DFT results

[DD-PBE0 on HSE06 geometries] monoclinic ZrO2 [P21/c], Ga on Zr's site next to a vacancy of O, charge 0, spin 1/2, on the O site with 3 Zr at a mean 2.09 Å, about C1 symmetry, nucleus: Zr with 7 O at 2.06 to 2.29 Å, 3.4 Å from the atom with the most spin (remark: hardly checked against measurements for such a metal; this charge is never the stable one; the orbital term is left out, and may be large; the isotropic part lacks core polarization): axial ⁹¹Zr hyperfine coupling b (A∥ = a + 2b) = 0.39 MHz
[r2SCAN on HSE06 geometries] ordered Hf₀.₅Zr₀.₅O₂ [Pc, monoclinic], defect pair of W replacing Hf and Al replacing Zr, polar orthorhombic phase, Hf and Zr in alternate (001) planes, charge 0, spin 1/2, about C1 symmetry, nucleus: Zr with 7 O at 2.03 to 2.31 Å, 3.45 Å from the atom with the most spin (remark: hardly checked against measurements for such a metal; the isotropic part lacks core polarization; in a test radical the isotropic part was over 25% off the all-electron value): axial ⁹¹Zr hyperfine coupling b (A∥ = a + 2b) = -0.50 MHz